Calculated properties

SOGGA gives a 2D sheet of ordered Hf₀.₅Zr₀.₂₅Ti₀.₂₅Se₂ (space group #3) (2 layers thick) an ionization potential of 5.33 eV.